4H-SiC in P63mc, interstitial Mo by r2SCAN with HSE06 band edges (remark: a lower state may be missing) -> ZPL energy for hole capture by the 0 charge state 1.98 eV, lattice reorganization energy λ (h⁺ capture, initial q = 0) 0.38 eV, ⟨ħω⟩ (h⁺ capture, initial q = 0) 79 meV, Huang–Rhys factor (lower bound) for hole capture in the 0 charge state 4.9, ΔEb (classical, nonradiative hole capture, q = 0) 1.66 eV, emission FWHM at 300 K for hole capture in charge state 0 0.43 eV